- LaRu₂SiN (Cmcm, No. 63): DFT (r2SCAN) ΔE_f -0.83 eV/atom
- NaSm₂IrO₆ (P2₁/c, No. 14): DFT (r2SCAN) ΔE_f -2.50 eV/atom
- Ti₂Ta₂Ni₁₁Te (I-4m2, No. 119): DFT (r2SCAN) ΔE_f -0.38 eV/atom
- NaLiAl₃SbTe₄ (Pm, No. 6): r²SCAN+rVV10 ΔE_f -0.68 eV/atom
- AlTa3N4 (P63/mmc): DFT (r2SCAN) ΔE_f -1.31 eV/atom
- Sr₄As₂Te (I-42d, No. 122): r²SCAN+rVV10 ΔE_f -1.58 eV/atom
- InS (I4/mcm, No. 140): HSEsol ΔE_f -0.51 eV/atom [measured: InS (Pnnm): formation enthalpy -33 kcal/mol (298 K)]
- Ni₂Sn₅ (P-3m1, No. 164): DFT (r2SCAN) ΔE_f -0.05 eV/atom